{"compound": "amorphous InGaZnO4 (cooled at 3 K/ps)", "system": "Zn atom (bonded to 4 O; 2.40 Å from the defect) at an O vacancy holding two H (charge +2; as one H on metal and a hydroxyl; the missing O was bonded to 3 Ga; nearest metals Ga at 1.6 Å, Ga at 2.1 Å, Ga at 2.7 Å, Ga at 2.9 Å and In at 3.4 Å)", "method": "r²SCAN", "remark": "such values missed their lab check; a learned potential made the glass; includes a lasting rearrangement of the glass; the sign means little, as η is near 1", "zinc-67 quadrupolar coupling C_Q [MHz]": -22.3, "ηQ": 0.98}